With HSE, we obtain for tetragonal In$_8$Cu$_2$AuAg in No. 139 a mean density of states in a window of roughly ±0.4 eV centred on E$_F$ of 0.315 states/eV per atom, a maximum zone-centre vibrational frequency of the computational cell of 164.2 1/cm and an alloy formation enthalpy from the P4/mmm parent compounds AuCuIn$_4$ and AgCuIn$_4$ of 1.327 meV/atom.
Calculations on a (001)-oriented monoclinic Ga$_3$CuTi$_3$ surface in No. 12 (13.4 Å slab) with HSE (remark: doubtful: it includes the strain energy of another functional's geometry) yield an E$_{surf}$ of 1.84 J/m2.
With HSE, we obtain for Al-site Fe (site 1 of 2) in tetragonal Al$_2$NiRh in No. 123 (1 out of 12) (remark: doubtful: it includes the strain energy of another functional's geometry) an energy of substitution of 0.99 eV.
With DFT-LDA, we obtain for orthorhombic manganese selenate in No. 63 (remark: doubtful) a conduction-band effective mass of 0.94 m_e.
With PET-OMat-S (machine-learned potential), we obtain for tetragonal ZnTi$_4$Ge$_7$ in No. 119 an elastic constant C$_{44}$ of 72.20 GPa and a ν$_{VRH}$ of 0.244.
Calculations on the (11-20) surface of La3P2S in P-3m1 (4.2 Å film) with WC (remark: doubtful: it includes the strain energy of another functional's geometry) yield an E$_{surf}$ of 1.15 J/m2.
With GGA-PBEsol, we obtain for a thin (0001)-oriented layer of NiBa$_2$F$_6$ (roughly 9 angstroms thick, using the ordered phase's crystallographic axes) a magnetic moment of 0.22 Bohr magnetons per atom.
With HSE, we obtain for a (100)-oriented tetragonal europium hydride bromide surface in No. 129 (8.1 Å slab) an EA of 1.48 eV.
With GGA-PBEsol, we obtain for a (010)-oriented monoclinic Al$_2$In$_2$PSb$_3$ surface in No. 8 (8.7 Å slab) an E$_{surf}$ of 0.54 J/m2.
With GGA-PBEsol, we obtain for tetragonal MoNbN in No. 129 a mean density of states in a window of roughly ±0.2 eV centred on E$_F$ of 0.297 states/eV per atom.
Calculations on Gd substituting for In in hexagonal InGaO3 in P63/mmc (1 in 6) with PBEsol+U yield a cell spin magnetic moment of 7 μB and a largest on-site spin moment of 6.844 μB.
With SCAN+rVV10, we obtain for a (110)-oriented orthorhombic AlInAsSb surface in No. 31 (7.5 Å slab) a computed E$_{gap}$ of 1.34 eV.
With DFT-LDA, we obtain for Y5SiSe4 in I4/m (remark: doubtful: it includes the strain energy of another functional's geometry) a heat of formation of -1.80 eV per atom.
Calculations on neutral antisite Pd on the Y sublattice in cubic Pd$_6$Y$_2$B in No. 225 (36-atom supercell, referenced to the pure elements) with r²SCAN+SOC yield a defect formation enthalpy ΔH$_f$ of 2.21 eV.
With r²SCAN+D3(BJ), we obtain for Ta-site Nb in trigonal Pt$_2$TaSe$_6$ in No. 164 (1 out of 4) an a of 3.644 Å, a unit-cell edge length c of 17.25 Å, an average nearest-neighbor distance at the 6-coordinate dopant site of 2.637 Å and a relative variation of the volume per atom of -0.037 %.
With r²SCAN+rVV10, we obtain for a (110)-oriented monoclinic Nb$_2$Fe$_2$O$_7$ surface in No. 12 (10.0 Å slab) an EA of 4.20 eV.
Calculations on a (001)-oriented monoclinic Sr$_3$Si$_2$As$_4$ surface in No. 15 (9.3 Å slab) with DFT-LDA (remark: doubtful: it includes the strain energy of another functional's geometry) yield an E$_{surf}$ of 0.57 J/m2.
With GGA-PBEsol, we obtain for tetragonal La$_2$Y$_2$Sb$_3$Bi in No. 139 an alloy formation enthalpy from the I4/mmm parent compounds La$_4$Sb$_3$Bi and Y$_4$Sb$_3$Bi of 33.14 meV/atom.
Calculations on monoclinic Ga$_3$Y$_2$LaN$_6$ in No. 5 with vdW-DF (remark: doubtful) yield a m$_h$* (harmonic average over directions) of 1.681 m_e.
Calculations on a neutral Co vacancy in rhombohedral CoInF$_6$ in No. 148 (32-atom simulation cell) with HSE yield a cell spin magnetic moment of 15 μB and a largest on-site spin moment of 3.555 μB.
With r²SCAN, we obtain for a (11$\bar{2}$0)-oriented rhombohedral Co$_3$Mn$_3$Si$_2$ surface in No. 160 (9.8 Å slab) a computed E$_{gap}$ of 0.00 eV.
Calculations on L21 InAu$_2$Dy with SevenNet-l3i5 (machine-learned potential) yield a heat of formation of -0.72 eV per atom.
With DFT-LDA, we obtain for the (100) surface of AgCd2AlSe4 in I-42m (6.0 Å film) an IP of 5.75 eV.
Calculations on rhombohedral Bi$_2$SSe$_2$ in No. 160 with optB86b-vdW yield a computed E$_{gap}$ of 0.71 eV.